Simulation summary

Task: estimate the PBEsol result for D022 tantalum trialuminide (at 9 GPa) (remark: doubtful).
Answer: room-temperature resistivity 19 μΩ-cm
When TaAl3 (I4/mmm) at ambient pressure is measured, the resistivity is 141.9 μΩ cm.